At the PBEsol level, ZrTiSi2 (Cmmm) (on the lattice of NbTiSi2) shows a density of states within about 0.2 eV of the Fermi level of 0.574 states/eV per atom.

According to PBEsol, Au3In3N2P2 (P4mm) has a density of states within about 0.2 eV of the Fermi level of 0.307 states/eV per atom.

According to RPBE, PdAuGe2 (Pmn21) has a density of states within about 0.2 eV of the Fermi level of 0.386 states/eV per atom.

According to r2SCAN, rock-salt GeC (Fm-3m) (under biaxial strain of +3% in the (001) plane) has a density of states within about 0.2 eV of the Fermi level of 0.419 states/eV per atom, a mean Fermi velocity of 6.931 10⁵ m/s, an energy relative to the unstrained cell of 16.36 meV/atom and a mean in-plane stress, positive in tension of 8.433 GPa.

According to PBEsol, VNiSi (F-43m) has a density of states within about 0.2 eV of the Fermi level of 1.327 states/eV per atom, a spin polarisation near the Fermi level of 78.62 % and a largest spin moment on one atom of 0.727 μB.

At the PBE+SOC level, TaNbN (P4/nmm) shows a density of states within about 0.2 eV of the Fermi level of 0.575 states/eV per atom.

According to PBE, a sheet of HfVSe2Te2 has a density of states within about 0.2 eV of the Fermi level of 0.510 states/eV per atom, a spin polarisation near the Fermi level of 69.61 % and a largest spin moment on one atom of 1.416 μB.

At the PBE level, BiRuFe2O6 (R3) shows a density of states within about 0.2 eV of the Fermi level of 0.521 states/eV per atom, a spin polarisation near the Fermi level of -52.98 % and a largest spin moment on one atom of 3.385 μB.

According to PBE, Ag3Cu3Sn2 (Pm) (under biaxial strain of +2% in the (001) plane) has a density of states within about 0.2 eV of the Fermi level of 0.270 states/eV per atom, an energy relative to the unstrained cell of 2.317 meV/atom and a mean in-plane stress, positive in tension of 0.912 GPa.

According to PBEsol, BiRuO3 (R3c) (ε_[0001] = -4.5%, uniaxial) has a density of states within about 0.2 eV of the Fermi level of 0.571 states/eV per atom, an energy relative to the unstrained cell of 14.97 meV/atom and a uniaxial stress, positive in tension of -9.368 GPa.

At the revPBE level, NiFe (Pm-3m) (under an applied pressure of 7.5 GPa) shows a density of states within about 0.2 eV of the Fermi level of 1.527 states/eV per atom, a spin polarisation near the Fermi level of -81.55 % and a largest spin moment on one atom of 2.780 μB. Experimentally, Fe0.5Ni0.5 (alloy, Fm-3m) at ambient pressure has an ordered moment of 2.6 μB (for Fe, neutron diffraction and magnetometry).

At the r2SCAN level, TaMoCSi (R3m) shows a density of states within about 0.2 eV of the Fermi level of 0.771 states/eV per atom and a mean Fermi velocity of 3.936 10⁵ m/s.

At the PBE level, TiTaRu4 (F-43m) (with the lattice vectors of TiTaNi4) shows a density of states within about 0.2 eV of the Fermi level of 0.996 states/eV per atom.

According to PBEsol, Hf2AuCuSi4 (P-4m2) (under biaxial strain of -0.8% in the (110) plane) has a density of states within about 0.2 eV of the Fermi level of 0.381 states/eV per atom, an energy relative to the unstrained cell of 1.971 meV/atom and a mean in-plane stress, positive in tension of -2.533 GPa.

At the LDA level, ZrHfInC (P-6m2) shows a density of states within about 0.2 eV of the Fermi level of 0.270 states/eV per atom.

At the revPBE level, NaS (Pm-3m) shows a density of states within about 0.2 eV of the Fermi level of 0.901 states/eV per atom and a mean Fermi velocity of 4.934 10⁵ m/s.